formula  space group  system  functional  volume [Å³ per atom]
LiSbSe2  Pmmm  -  r2SCAN meta-GGA  22.8
TiHfCSi  Pmn2_1  ε_biax = -2.4% in the (001) plane  PET-OMAD-S (machine-learned potential)  12.7